Computed values

We ran r2SCAN meta-GGA on the neutral point defect V_Ag in Ag2AlBS4 (I-4, no. 82) (site 2c at 0 0.5 0.25, Ag-rich) and found that its defect formation energy is 0.91 eV. We ran r²SCAN+rVV10 on the neutral point defect V_Te in vulcanite cupric telluride (Pmmn, no. 59) (Te-rich) and found that its defect formation energy is 1.33 eV. We ran r2SCAN meta-GGA on the neutral point defect V_S in tolovkite (IrSbS) (P2_13, no. 198) (S-rich) and found that its defect formation energy is 3.67 eV. We ran r2SCAN meta-GGA on the neutral point defect V_Mn in L21 Rh2MnAl (Mn-rich) and found that its defect formation energy is 2.35 eV.